According to RPA@r²SCAN, LaNiO3 (R-3c, no. 167) has an energy of formation of -2.36 eV/atom. According to GGA-PBEsol, LiAgGa2Sn2Se8 (Imm2, no. 44) has an energy of formation of -0.46 eV/atom. At the GGA-PBEsol level, GePb3 (Pmmn) shows an energy of formation of 0.28 eV/atom. According to RPA@r²SCAN, VPd2Au (R-3m, no. 166) has an energy of formation of -0.17 eV/atom. Experimentally, Ca3SiO5 (phase not stated) has a formation enthalpy of -2929.2 kJ/mol, or -3.3732 eV/atom (single crystal, 298 K). According to MACE-MPA-0 (machine-learned potential), Ca3SiO5 (I4/mcm, no. 140) has an energy of formation of -3.12 eV/atom. According to rev-vdW-DF2, Ge3PO4F3 (R3, no. 146) has an energy of formation of -2.01 eV/atom. According to OFR2, HfAuGa (P-62m, no. 189) has an energy of formation of -0.45 eV/atom. At the rVV10 level, Fe6CdSi (R-3m, no. 166) (FM) (remark: doubtful: it includes the strain energy of another functional's geometry) shows an energy of formation of 0.10 eV/atom. At the HSE06 level, Au5Zn (P-62m, no. 189) (remark: doubtful: it includes the strain energy of another functional's geometry) shows an energy of formation of -0.09 eV/atom. At the mBEEF level, Ba2PdF6 (I4/mmm, no. 139) (remark: doubtful: it includes the strain energy of another functional's geometry) shows an energy of formation of -3.22 eV/atom. According to LDA, Fe7TlN2 (P4/mmm, no. 123) (remark: doubtful: it includes the strain energy of another functional's geometry) has an energy of formation of -0.22 eV/atom. At the PET-OMAD-S (machine-learned potential) level, InAlTe2 (R-3m, no. 166) shows an energy of formation of -0.31 eV/atom. At the N12 level, FePt5 (Cmmm, no. 65) (FM) (remark: doubtful: it includes the strain energy of another functional's geometry) shows an energy of formation of -0.12 eV/atom. At the LDA level, Sr2Cu3O5 (Cmmm, no. 65) (remark: doubtful: it includes the strain energy of another functional's geometry) shows an energy of formation of -1.83 eV/atom. At the r²SCAN level, ScTi3Si2 (Fmm2, no. 42) shows an energy of formation of -0.63 eV/atom. According to PET-OMAD-S (machine-learned potential), W2ZnC (R-3m, no. 166) has an energy of formation of 0.15 eV/atom.